At the harmonic transition-state theory on r2SCAN+rVV10//rev-vdW-DF2 level, the reaction AlH3(N(CH3)3)* → AlH3* + N(CH3)3* on Mo(110) precovered with 10.7 O per nm² (1.12 nm² cell) (remark: the same calculation in rev-vdW-DF2 missed its lab check on clean surfaces' barriers; the layer rearranges into a higher form than its reference, and a lower one may exist; an adsorbed state may be short-lived; it may split as it lands; the layer has a lower arrangement that the search missed; only an estimate, as no saddle converged; may be too fast, as any rise to the separated fragments isn't counted; further bonds break past the saddle) shows a log10 of the rate constant of the forward reaction in s⁻¹ at 200 °C of 0.1, a log10 of the rate constant of the forward reaction in s⁻¹ at 300 °C of 2.6 and a log10 of the rate constant of the forward reaction in s⁻¹ at 400 °C of 4.4. At the harmonic transition-state theory on RPBE//rev-vdW-DF2 level, the reaction O2* → 2 O* on Ir(111) precovered with 1.2 (Cp) per nm² (1.61 nm² cell) (remark: any barrier to entering the layer is left out) shows a log10(reaction probability per collision from the gas) at 300 °C, site blocking by the layer ignored of 0.0. At the rev-vdW-DF2 level, MgCp2 on bare Pd(111) (coverage 0.95 per nm², reacted: split into MgC5H5 (on Pd) and C5H5 (on Pd), 5 Mg-C bonds opened) (remark: the same calculation in r2SCAN+rVV10 missed its lab check) shows a ΔE_ads, reactive, from the gas phase (exothermic < 0) of -3.25 eV. According to r2SCAN+rVV10, Ca-Zr co-doped h-BN-like AlN (16.7% Ca, 16.7% Zr of cation sites), constrained to be planar (in-plane lattice fixed to that of wurtzite (0001) at -2% biaxial strain, one Al32Ca8Zr8N48 special quasirandom structure) has a V per cation of 22.09 Å^3, a c-to-a ratio of 1.501 and a half the trace of the in-plane stress tensor (tensile positive) of -28.8 GPa. According to B3LYP-D4/C-PCM, the cleavage of the Si–N bond in the silicon nitride model cluster Si(NH2)2(OH)-NH2 by aqueous OH⁻ in the presence of N(CH3)4⁺ (3 additional explicit water molecules, 1 M preassociated etchant, associative pathway) (remark: this method missed its lab check; ωB97M-V's Si-N barriers are far below those from measured etch rates) has a free-energy increase ΔG at 25 °C between the two states identified by ωB97M-V as setting the barrier of 68.3 kJ/mol. According to RPBE//r2SCAN+rVV10, the etch step CF3(g) → CF3 (on the site's neighbour Si), with none of the surface's bonds parted (the first reaction of CF3• near the Si-Si back bond of (*Si)2(*SiF)SiF) on F-Si(100) surface (2×1, 1 F on each dimer atom) (1.18 nm² surface cell) (remark: not checked against measurements) has an energy change on adsorption of the intact reactant (negative if bound) of 0.22 eV and a ΔE (separated reactants → product) of 0.71 eV. According to HSE06 on r2SCAN geometries, 1.5×10²¹ cm⁻³ Tl-doped Si3Ge (P-4m2 host, Ge-site dopant fraction 12.5%) (non-SOC calculation, ordered alloy host at its undoped r2SCAN lattice constants, periodic neutral impurity array) (remark: not checked against measurements) has a cell volume times rms matrix element of the dopant potential between valence states separated by 0.81 Å⁻¹ and lying 0.34 eV from the band edge of 180 eV Å³. At the HSE06-D3(BJ)//r2SCAN+rVV10 with a ωB97M-V cluster correction level, the etch step (*N)SiF3 + Cl(g) → *N• + SiClF3(g) (Cl• breaking the last Si-N back bond, from the Si side; once the site has reacted with 2 HF) on (0001) surface of β-Si3N4 covered with 6.0 F/nm² and 6.0 NH/nm² (1.50 nm² surface cell) (remark: not checked against measurements) shows a product desorption energy of 0.40 eV. At the r²SCAN level, an O atom (neighbours Ga at 1.87 Å (which has 5 O), Ga at 1.94 Å (5 O), In at 2.08 Å (5 O)) in amorphous In-Ga-O with In:Ga = 1:5 (non-defective cell, melt-quench realization 6) (remark: not checked against measurements; a learned potential made the glass) shows an initial-state O 1s core-level shift (CLS) from the mean O binding energy in the defect-free film of -0.44 eV. According to PBEsol on r2SCAN geometries, solute Pd atoms in TiC (Fm-3m) (element-rich limits at μi = μi(pure element) or where a vacancy formation energy reaches zero, other compounds neglected) (remark: not checked against measurements) has a Ti-rich equilibrium activation enthalpy of interstitial diffusion, with its most stable site as the zero of energy of 5.76 eV and a C-rich equilibrium activation enthalpy of interstitial diffusion, with its most stable site as the zero of energy of 6.43 eV. According to r²SCAN, a missing silicon atom adjacent to phosphorus substituting for silicon in alpha-quartz SiO2 (P3221) (total magnetic moment 1 μB for q = -2 and 0 μB for q = -3, metastable configuration at q = -3) (remark: one charge is never the lowest (negative U); an unsure charge correction) has a ΔQ (-2/-3) of 6.29 amu^½ Å and a largest atomic displacement between the -2 and -3 charge states of 1.00 Å. According to DLPNO-CCSD(T)/CBS//B3LYP-D4 plus ωB97M-V/SMD solvation, the aqueous reaction S(O)2(OH)(OOH) + SiH(OSiH3)3 → H2SO4 + Si(OH)(OSiH3)3 (undissociated molecules at 1 mol/L in pure water, no explicit solvent) (remark: checked against only a few measurements) has a reaction free energy at 25 °C of -474.5 kJ/mol.